Simulation summary

Within r2SCAN+rVV10, the reaction S-S + CH3OH → S-OCH3 + H-S of one molecule with one S-S bond in GeS₂ in the amorphous state (at one 2.06 Å bond picked for a low transition state, with the attacked S bonded to 1 S and 1 Ge, and the leaving S to 1 S and 1 Ge at an angle of 93° to the bond, in the product) (remark: a learned potential made the glass) is found to have a distance from the attacked S to the leaving S of 3.40 Å, a distance from the attacked S to the molecule's O of 1.66 Å, a distance from the molecule's O to the transferred H of 4.66 Å and a distance from the leaving S to the transferred H of 1.35 Å.